According to PET-OMat-S+D3(BJ) (machine-learned potential), Al₄AsSb₃ (space group Pc) has a mean atomic volume of 27.4 Å³/atom.

According to r²SCAN, Mo2RhCo5 (space group Amm2) has an a of 4.169 Å, a b of 5.163 Å, a cell length c of 8.864 Å, a crystal density of 10.26 g/cm^3 and an average nearest-neighbor distance of 2.507 Å.

At the HISS level, MoCo₄Al₅ (space group P4/mmm) (remark: doubtful: the cells may be in different spin or electronic states, so their differences needn't come from the stated change) shows an average DOS within approximately ±0.2 eV of the Fermi level of 0.234 states/eV per atom.

According to PBEsol, SrMg2Sb2O8 (space group R-3) (+0.75% biaxial strain in the (0001) plane) has a me* of 0.33 m_e.

According to r²SCAN, MgIr₂Sn₂ (space group P3̄m1) has an incompressibility of 140 GPa.

At the HSE06 level, In2Al4N3As3 (space group P3m1) (on the lattice of Ga2Al4N3As3) shows a theoretical band-gap energy of 0.00 eV.

At the PBEsol level, ScPd₂Al₃ (space group P6/mmm) shows a crystal density of 5.719 g/cm^3, an average nearest-neighbor distance of 2.643 Å, an a of 5.227 Å, a cell length c of 4.157 Å and an average nearest-neighbor distance at the 18-coordinate Sc site of 3.232 Å.

At the r²SCAN level, MgHfPtZn (space group P4/nmm) (remark: doubtful) shows an energy relative to the ordered F4̄3m structure of 38.04 meV/atom.